Si diffusion along the Σ7 (321)[-111] symmetric tilt grain boundary in fcc Rh by r2SCAN meta-GGA (remark: this method missed its lab check; may depend on the cell's width) → Si interstitial/interstitialcy migration energy, [-111] direction 2.11 eV